Computed values

Al2 Ba1 Hf1 O6 in P4/mmm, #123 (pressurized to 10 GPa) was studied in DFT (PBEsol) (remark: doubtful), where its hole conductivity effective mass (directional harmonic mean) equals 2.028 mₑ.
Within LDA (VWN), Al2 Se1 Te1 in R3m, #160 is found to have an electron effective mass m* of 0.34 mₑ.
Within DFT (PBE), 2H-SiC in P63mc (started as wurtzite) is found to have a calculated VBM–CBM gap of 2.3 eV. Experimentally, it has a band gap of 3.2 eV (2H).
Within DFT (PBE), Ag1 Ti3 in Pm-3m, #221 (+2% (001) biaxial strain, out-of-plane dimension fixed) (remark: doubtful) is found to have a magnetization M of 0.3 Bohr magnetons per atom.